When the (010) surface of ordered Zr$_{0.5}$Ti$_{1.5}$N (No. 38) (3.5 Å slab) is calculated with LDA, the work function is 3.87 eV.
We ran PBEsol on a (100)-oriented slab of Y$_2$RhNiAl (thickness ≈ 8 Å, indices referred to the ordered cell, In substituted for the outermost Al) and found that its work function is 3.71 eV.
We ran rev-vdW-DF2 on the (110) surface of ZrRuRhGa (No. 216) (4.4 Å slab) and found that its work function is 4.41 eV.
We ran r2SCAN on the (10$\bar{1}$0) surface of YbAuIn (No. 189) (20.2 Å slab) and found that its work function is 3.32 eV.